compound	symmetry	method	optical reflectivity R at 450 nm [%]	optical reflectivity R at 550 nm [%]	optical reflectivity R at 633 nm [%]	optical reflectivity R at 650 nm [%]
Pd4Cu3In	P4/mmm	r2SCAN	55	60	63	63